Simulation summary

monoclinic ZrO₂, hafnium–silicon defect pair (Hf_Zr–Si_Zr), charge -1, spin 1/2, about C1 symmetry, nucleus: Zr with 7 O at 2.03 to 2.31 Å, 2.93 Å from the atom with the most spin by r2SCAN on HSE06 geometries → CQ(⁹¹Zr) -24.4 MHz, Voronoi spin population of the atom 0.002 electrons
Pt (Fm3̄m), interstitial bromine (Brᵢ) diffusion by r2SCAN+rVV10 on rescaled r2SCAN geometries (remark: not checked against measurements; run without spin, though r2SCAN would give the crystal moments; the small cell strains the interstitial, raising its energy; the small cell strains the saddle, raising its energy) → classical energy barrier to three-dimensional migration (no ZPE) 0.50 eV, migration energy Em for three-dimensional diffusion including r2SCAN ZPE 0.48 eV
hydroxylated α-Al₂O₃(0001) slab bearing 15.3 bridging OH per square nanometer of surface, band of the C-C stretch of CH2 bonded to C and Si (mixed with the rock of CH3 bonded to C; the higher in wavenumber of 2 such; one mode per cell) at the reacting site after the step O-H* + Si(nPr)Cl3 → O-Si(nPr)Cl2* + HCl, A_cell = 1.4 nm² by r2SCAN+rVV10 (remark: such values missed their lab check in r2SCAN+rVV10; the product may have lower forms) → harmonic frequency 1088 cm^-1
amorphous InGaZnO4, In atom (neighbours O at 2.08, 2.11, 2.12, 2.18 and 2.21 Å; nearest metal Ga at 3.05 Å; 4.46 Å from the defect) at an O vacancy holding one H (charge 0; as H on metal; the missing O was bonded to 1 In, 1 Ga and 1 Zn; nearest metals Ga at 1.9 Å, Zn at 1.9 Å, In at 2.5 Å, Ga at 2.6 Å and In at 2.9 Å) by HSE06 on r2SCAN geometries (remark: not checked against measurements; a learned potential made the glass; it may ionize in a larger cell; this method's Ga and In couplings were 30 to 70% too small in two measured radicals; the isotropic part lacks core polarization; this form is never the stable one in HSE06) → ¹¹⁵In Fermi contact hyperfine coupling 92.0 MHz, ¹¹⁵In hyperfine interaction along the principal axis of weakest coupling 89.0 MHz, principal ¹¹⁵In hyperfine coupling constant of intermediate magnitude 89.0 MHz, largest-magnitude principal value of the ¹¹⁵In hyperfine tensor 98.0 MHz